Within HSE06 ΔSCF on r²SCAN geometries, a Zn atom (neighbours O at 1.92, 1.99, 2.02 and 2.22 Å; nearest metal In at 2.95 Å) in low-density amorphous InGaZnO4 (5.53 g/cm³) (sample 2, generated by quenching, no defect introduced) (remark: not checked against measurements; a learned potential made the glass) is found to have a core-level Zn 2p binding-energy shift (relative to its element's mean in the defect-free film) of 0.00 eV.